Calculated properties

PdPt₁₄As (space group #38) / r²SCAN / DOS at EF 1.07 per eV per atom
Nb3Ru3Ir2 (space group Pmmm) / r²SCAN / DOS at EF 0.61 per eV per atom
Ag₂HgGeTe₂Se₂ (space group #42) / r2SCAN+rVV10 / DOS at EF 0.013 per eV per atom
Mg₂HfPt₃ (space group #164) / r²SCAN / DOS at EF 0.43 per eV per atom
CaSc4In5 (space group P4/mmm) / r²SCAN / DOS at EF 0.58 per eV per atom
HfNiRhCu (space group #47) / r²SCAN / DOS at EF 0.23 per eV per atom
VS₂ (space group #166) / r2SCAN+rVV10 / DOS at EF 0.17 per eV per atom
La₂Ni₃IrGe₄ (space group #115) / r²SCAN / DOS at EF 0.49 per eV per atom